an O vacancy with added NH near the interface of amorphous Al$_2$O$_3$ on amorphous InGaZnO$_4$ (6.4 Å into the amorphous InGaZnO4 from interface 1) was studied in r²SCAN (remark: one site in one model; the defect moves or rebonds away from this site; a lower structure may be missing; the passivant doesn't stay bonded at the defect; includes a wider rearrangement of the stack; an unsure charge correction; its depth differs with its charge; not checked against measurements), where its passivation reaction energy (negative if exothermic) exchanging atoms with N2 molecules and H2 molecules (Fermi level at mid-gap of amorphous InGaZnO4) equals 1.02 eV and its passivation reaction energy (negative if exothermic) from NH3, releasing H2 (Fermi level at mid-gap of amorphous InGaZnO4) equals 2.01 eV.
Within HISS, a Ga dangling bond (backed by two As and one O) with added NH2 near the interface of Al2O3 on cation-terminated In0.5Ga0.5As(001) (0.4 Å into the In0.5Ga0.5As from interface 1, the upper cation-terminated (001) face of In0.5Ga0.5As against Al2O3) (remark: one site in one model; the site was built around H, so may be tight; a lower structure may be missing; not checked against measurements) is found to have a passivation reaction energy (negative if exothermic) exchanging atoms with N2 molecules and H2 molecules (Fermi level at mid-gap of In0.5Ga0.5As) of -1.40 eV and a passivation reaction energy (negative if exothermic) from NH3, releasing 1/2 H2 (Fermi level at mid-gap of In0.5Ga0.5As) of -0.17 eV.
a Si dangling bond with N, N, O back bonds plus an extra NH$_2$, near the interface of Si$_2$N$_2$O and Si(001) (3.4 Å into the amorphous Si2N2O from interface 2) was studied in HISS (remark: one site in one model; the site was built around H, so may be tight; a lower structure may be missing; the passivant also bonds to other atoms; not checked against measurements), where its passivation reaction energy (negative if exothermic) exchanging atoms with N2 molecules and H2 molecules (Fermi level at mid-gap of Si) equals -0.94 eV and its passivation reaction energy (negative if exothermic) from NH3, releasing 1/2 H2 (Fermi level at mid-gap of Si) equals 0.29 eV.